First-principles data

In2MoS2 (R-3m) by r2SCAN, from the Fermi surface → mean free-carrier plasma frequency ωpl 5.05 eV
ZrSe (P6₃/mmc) by HSE06 → calculated energy band gap 0.00 eV
TlHg3Cd3SnAs3Se12 (P1) by HSE06 → calculated energy band gap 2.31 eV
ordered K₀.₅Li₀.₅O (P6₃/mmc) by DD-r2SCANH → excess of the smallest direct bandgap over the fundamental bandgap at the DD-r2SCANH level 0.00 eV
(As₂F₂)(AsCl₃)₆ (P-1) by HSE06 → calculated energy band gap 2.82 eV
Mg₂InSbTe₂ (P3m1) by G0W0 with spin-orbit coupling → calculated energy band gap 1.38 eV
cubic PbF₂ by r2SCAN → optical dielectric constant calculated with r2SCAN 3.17 [lab value: electronic permittivity = 2.9 (fluorite, approximate value)]
Na₂BaO (I4/mmm), spin-orbit: if heavy by phonons alone in r2SCAN, at 300 K → r2SCAN electron-phonon resistivity at 300 K, SOC-corrected where applicable 8.58 μΩ-cm, electronic mean free path ℓ at T = 300 K from r²SCAN, with any spin–orbit coupling correction included 34.5 nm
Ca₂VO₄ (P2₁/c) by r2SCAN+U → atomic volume 13.2 Å3/atom
SrYTiN₃ (C2/c) by r2SCAN → atomic volume 15.4 Å3/atom
ScTi₂N₃ (P-3m1) by r2SCAN+DMFT at 600 K with no U on the anions, paramagnetic, from the conductivity under 0.5 eV → DMFT plasma energy from the partial conductivity sum rule with a cutoff of 0.5 eV 5.81 eV
NiRu(BO₃)₂ (R-3), temperature: 300 by r2SCAN+U (remark: without scattering by spins) → maximum directional κL at 300 K from the r2SCAN+U phonon Boltzmann transport equation 19.36 W/(m·K), average κL at 300 K without isotope scattering (r2SCAN+U, phonon BTE) 18.22 W/(m·K), a-axis lattice thermal conductivity κ_lat at 300 K (r2SCAN+U, phonon BTE) 19.36 W/(m·K), b-axis κL at 300 K from the phonon BTE with r2SCAN+U 19.36 W/(m·K), c-axis lattice thermal conductivity at 300 K from the Boltzmann transport equation with r2SCAN+U 14.53 W/(m·K)
BaPb₂ (Pnma) by r2SCAN → net magnetic moment μ 0.00 μB per atom
ZnSi₂O₅ (Cccm), spin polarization neglected by r2SCAN+U → formation energy from the elements -2.75 eV per atom
CdGaAlSiAs₄ (I-4) by r2SCANh → formation energy from the elements -0.39 eV per atom
CuCrS₂ (R-3m) by r2SCAN+rVV10 → formation energy from the elements -0.72 eV per atom
Ru₃OsGa₄Al₄ (C2) by Meep, on r2SCAN with the gap of HSE06 → extinction ratio of the wire-grid polariser at a wavelength of 365 nm 45.5 dB, transmission of the wire grid at 365 nm 59 %
BaBi3O4TeI (Pmn21) by Meep, on r2SCAN with the gap of HSE06 → WGP extinction ratio at λ = 248 nm 34.6 dB, TM transmittance of the wire grid at 248 nm 44 %
SrRhSi₃ (I4mm) by Meep, on r2SCAN → extinction ratio of the wire-grid polariser at a wavelength of 365 nm 25.2 dB, transmission of the wire grid at 365 nm 65 %
Li₅Pd₄As (P4/m) by r2SCAN → mass density 6.46 g cm⁻³, cohesive energy 3.23 eV per atom, electronic DOS g(EF) 0.236 per eV per atom
Ti₅Sb₃(10-12) surface (P6₃/mcm) by r2SCAN → work function 4.08 eV
Y₃N₂S (P-3m1) by r2SCAN → net magnetic moment μ 0.00 μB per atom
ZnGaON (P3m1) by r2SCAN → calculated energy band gap 1.73 eV
CaLu₃CO₃ (I4₁32) by r2SCAN → width of the transparency window above the lowest plasmon 0.00 eV, spectral bandwidth of optical hyperbolicity 0.00 eV, chroma 10, L* 39, colour coordinate a* 1, CIELAB b* -10